gallium(III) nitride, ruthenium at an interstitial site, net spin 0 μB at charge +2 and 1 μB at charge +1 by DD-r²SCAN (remark: one charge is never the lowest (negative U); such values missed their lab check) => vertical photoionization energy for electron emission from charge state +1 1.89 eV, vertical emission energy for radiative hole capture at charge state +1 1.80 eV, vertical photoionization energy for hole emission from charge state +2 3.65 eV